Calculated properties

compound & symmetry & method & fraction of incident solar radiation absorbed by a flat surface [%] & quasi-static Q$_{LSPR}$ (−ε$_{1}$/ε$_{2}$) at 450 nm & spectral reflectance at 450 nm [%] & polarization contrast in reflectance at 450 nm [points] \\
\hline
tetragonal scandium titanium rhodium phosphide (ScTiRh$_{5}$P$_{2}$) & P4/mmm & DFT (r2SCAN) & 40 & 0.25 & 61 & 1 \\